{"formula": "Mo₃Al", "sg": "Pm3̄n", "case": "Cd diffusion by exchange with a vacancy, occupying the Mo lattice site, associated with a missing Mo atom", "xc": "r²SCAN", "remark": "this method missed its lab check; an upper bound", "activation energy for diffusion with a frozen-in vacancy concentration [eV]": 2.43}
{"formula": "cubic BAs", "sg": "F-43m", "case": "Ti on B's site, net spin 1 μB at charge 0 and 2 μB at charge -1", "xc": "HSE06", "remark": "such values missed their lab check", "Franck–Condon relaxation energy in charge state 0 after a vertical transition from charge state -1 [eV]": 0.03, "Huang–Rhys factor on the q = 0 potential energy surface, starting from the q = -1 structure": 1.1, "effective harmonic phonon energy of the q = 0 potential energy curve in the 0/-1 configuration coordinate diagram [meV]": 27, "Franck–Condon relaxation energy in charge state -1 after a vertical transition from charge state 0 [eV]": 0.03, "Huang–Rhys factor on the q = -1 potential energy surface, starting from the q = 0 structure": 1.1, "effective harmonic phonon energy of the q = -1 potential energy curve in the 0/-1 configuration coordinate diagram [meV]": 28}
{"formula": "chlorine interstitial defect in amorphous In-Ga-Zn oxide of metal composition In:Ga:Zn = 1:4:1", "case": "at a site where it rests at charge -1 as a chloride ion, with Cl bonded to Zn at 2.50 Å, In at 2.60 Å, Zn at 2.66 Å, Fermi level at the conduction band minimum, against ½Cl2", "xc": "HSE06 (relaxed in HSE06)", "remark": "a learned potential made the glass; not checked against measurements; one site in one model", "energy required to form the defect in charge state -1 [eV]": -1.06}
{"formula": "corundum (Al₂O₃)", "case": "Cr on the Al site (Cr_Al), charge -2, spin 5/2, about C3 symmetry, nucleus: Cr with 3 O at 2.01 Å, part of the defect and with the most spin", "xc": "HSE06", "remark": "transition-metal guests' couplings missed their lab check; the orbital term is left out, and may be large", "isotropic component of the chromium-53 hyperfine tensor [MHz]": 15.4, "b(⁵³Cr) (hyperfine convention A∥ = a_iso + 2b) [MHz]": 1.11}
{"formula": "fluorinated wurtzite-phase ZnO(101̄0) carrying 11.9 F/nm²", "case": "surface O atom (bonded to 2 Zn, and to Al of the adsorbate; 1.6 Å below the adsorbate-free surface's top heavy atom) beside reacted AlCl3 (split into AlCl2 (on F and O) and Cl (on Zn)), adsorbate coverage of 0.75 per nm²", "xc": "r²SCAN ΔSCF on r²SCAN+rVV10 geometries", "remark": "its lab check passed, but had no case like this; the surface is metastable, as it has a lower form; other products may be lower", "O 1s binding energy (referenced to the vacuum level of the adsorbate-free surface, calibrated to one measured line) [eV]": 537.60, "XPS chemical shift of O 1s from the substrate component [eV]": 0.42, "initial-state contribution to the O 1s core-level shift relative to the substrate peak [eV]": -0.10, "O 1s XPS shift due to final-state effects, measured from the substrate's own peak [eV]": 0.52}
{"formula": "wurtzite AlN", "sg": "P63mc", "case": "Ca on Al's site next to Mg on Al's site, charge -1, spin 1/2, about Cs symmetry, nucleus: N with 2 Al at 1.86 Å, 1 Mg at 2.08 Å and 1 Ca at 2.19 Å, with the most spin", "xc": "DD-PBE0 on HSE06 geometries", "isotropic hyperfine parameter A_iso of ¹⁴N [MHz]": 20.7, "nitrogen-14 anisotropic hyperfine parameter (A∥ − a)/2 [MHz]": 36.3, "C_Q(¹⁴N) [MHz]": 5.59, "∫(ρ↑ − ρ↓) dV over the atom's Voronoi cell [electrons]": 0.774}
{"formula": "CH₃CH(CH₃)OH* → CH₃C(CH₃)OH* + H* on Ir(111) precovered with 1.9 hfac nm⁻²", "case": "1.61 nm² cell, hfac: hexafluoroacetylacetonate", "xc": "harmonic transition-state theory on RPBE//rev-vdW-DF2", "remark": "the barrier may be too low, as DFT didn't follow the whole path; may be too fast, as any rise to the separated fragments isn't counted; the reactant is unbound in this method, so this means little", "200 °C forward rate constant, log10(k/s⁻¹)": 13.0, "300 °C forward rate constant, log10(k/s⁻¹)": 13.1, "400 °C forward rate constant, log10(k/s⁻¹)": 13.1}
{"formula": "clean (101̄0) surface of β-Si₃N₄", "case": "C atom (in C6H6N; bonded to N and 2 C) of reacted aniline (split into C6H6N (on Si) and H (on N)), adsorbate coverage of 0.76 per nm²", "xc": "r²SCAN ΔSCF on r²SCAN+rVV10 geometries", "remark": "not checked against measurements; other products may be lower", "initial-state part of the C 1s shift (relative to C bonded to N and 2 C in gaseous aniline) [eV]": 2.59}
{"formula": "ordered Hf₀.₅Zr₀.₅O₂", "sg": "Pc", "case": "vacancy–La complex (Va_O–La_Hf), polar orthorhombic phase, Hf and Zr in alternate (001) planes, charge -3, on the O site with 2 Hf at 2.04 to 2.13 Å and 1 Zr at 2.17 Å, atom: Zr with 6 O at 2.07 to 2.58 Å, 2.0 Å from the defect", "xc": "r²SCAN ΔSCF", "remark": "such values missed their lab check, which had only other elements; less sure, as charge may have moved towards the hole", "Zr 3d core-level shift relative to the perfect crystal [eV]": -2.45, "final-state term of the Zr 3d CLS (referenced to the defect-free bulk) [eV]": -1.21}
{"formula": "4H-SiC", "case": "Sc–Cl complex (Sc_Si–Cl_C), 4H polytype, charge +1, spin 1/2, on the quasi-cubic site of C and the quasi-cubic site of Si, about Cs symmetry, nucleus: Si with 4 C at 1.87 to 1.90 Å, 3.15 Å from the atom with the most spin, mean of 2 alike", "xc": "r²SCAN on HSE06 geometries", "∫(ρ↑ − ρ↓) dV over the atom's Voronoi cell [electrons]": 0.018}
{"formula": "Gd-doped m-Hf₀.₅Zr₀.₅O₂ (P21/c), 12.5 cat% Gd, with 3.12% compensating O vacancies", "case": "ε_xx = ε_yy = +2% referred to the polar phase's (001) plane, this phase's own lowest-energy orientation, one SQS realization, Hf₁₄Zr₁₄Gd₄O₆₂", "xc": "HSE06 on r²SCAN+rVV10 geometries", "remark": "not checked against measurements; 4f levels left out", "energy of the highest filled state with respect to the polar Pca2_1 film's, with the anions as the alignment reference [eV]": 0.01, "conduction-band-minimum shift from the polar Pca21 film's value, anion-aligned [eV]": -0.01}
{"formula": "RuAl", "sg": "Pm3̄m", "case": "V randomly substituted for Al, concentration 6% on the aluminum sublattice, 2.8 per 100 sites overall", "xc": "PBEsol", "typical V–V nearest-neighbor distance [Å]": 4.68, "typical nearest-neighbor distance from V to Al [Å]": 2.96, "typical nearest-neighbor distance from V to Ru [Å]": 2.55, "typical Al–Al nearest-neighbor distance [Å]": 2.97, "typical nearest-neighbor distance from Al to Ru [Å]": 2.57, "typical Ru–Ru nearest-neighbor distance [Å]": 2.97}